First-principles data

| Compound | Space group | System | Functional | Remark | Result |
|---|---|---|---|---|---|
| CoSb$_2$F$_{12}$ (cobalt(II) hexafluoroantimonate) | P-1 | two-dimensional structure, 2-layer slab | r2SCAN+rVV10 | - | mean distance to the nearest neighbour 1.905 Å; height between the outermost atoms 15.45 Å; mean spacing of the layers 8.133 Å |
| In$_2$F$_3$(010) surface | C2/m | slab thickness = 8.6 Å | HSE06 | - | mean distance to the nearest neighbour 2.173 Å; distance between the film's outermost nuclei 7.519 Å; shortest distance between two atoms 2.081 Å |
| Pd$_2$Ni$_6$N | - | (111)-oriented slab, ca. 8 Å thick, in the ordered crystal's own setting, outermost Ni sites occupied by Cu | PBEsol | - | mean distance to the nearest neighbour 2.042 Å; height between the outermost atoms 6.451 Å; distance from a replaced site to the nearest atom of the rest of the film 1.960 Å |
| PoHgSe$_2$ | C2/m | two-dimensional structure, 2-layer slab | HSE06+D3 | - | mean distance to the nearest neighbour 2.581 Å; height between the outermost atoms 6.663 Å; mean spacing of the layers 3.953 Å |
| Zr$_2$TiIr$_2$In$_3$(010) surface | Amm2 | slab thickness = 12.9 Å | r2SCAN | - | mean distance to the nearest neighbour 2.714 Å; distance between the film's outermost nuclei 11.56 Å; shortest distance between two atoms 2.558 Å |
| Rb$_2$K$_2$BeAs$_2$ | - | (11-20)-oriented slab, ca. 8 Å thick, in the ordered crystal's own setting, outermost Be sites occupied by Zn | PBEsol | - | mean distance to the nearest neighbour 2.824 Å; height between the outermost atoms 6.256 Å; distance from a replaced site to the nearest atom of the rest of the film 2.287 Å |
| MnFe$_3$Co$_3$(11-20) surface | R3m | slab thickness = 4.9 Å | PBEsol | doubtful | mean distance to the nearest neighbour 2.335 Å; distance between the film's outermost nuclei 3.900 Å; shortest distance between two atoms 2.264 Å |
| Ca$_2$Pd$_2$Ga(100) surface | C2/c | slab thickness = 9.5 Å | r2SCAN | - | mean distance to the nearest neighbour 2.680 Å; distance between the film's outermost nuclei 7.923 Å; shortest distance between two atoms 2.488 Å |
| Pt3Pd7 | C2/m | (100) surface, 13.7 Å film | r2SCAN | - | mean distance to the nearest neighbour 2.694 Å; distance between the film's outermost nuclei 12.34 Å; shortest distance between two atoms 2.628 Å |
| Bi2Sb3GaTe9 | Cm | sheet, 2 layers | r2SCAN+D3(BJ) | - | mean distance to the nearest neighbour 2.943 Å; height between the outermost atoms 17.89 Å; mean spacing of the layers 10.38 Å |
| W$_2$Co(101) surface | I4/mcm | slab thickness = 9.2 Å | r2SCAN | - | mean distance to the nearest neighbour 2.449 Å; distance between the film's outermost nuclei 7.668 Å; shortest distance between two atoms 2.349 Å |
| ScZr$_3$In$_3$ | - | (0001)-oriented slab, ca. 12 Å thick, in the ordered crystal's own setting, outermost In sites occupied by Cd | PBEsol | - | mean distance to the nearest neighbour 2.993 Å; height between the outermost atoms 9.857 Å; distance from a replaced site to the nearest atom of the rest of the film 3.029 Å |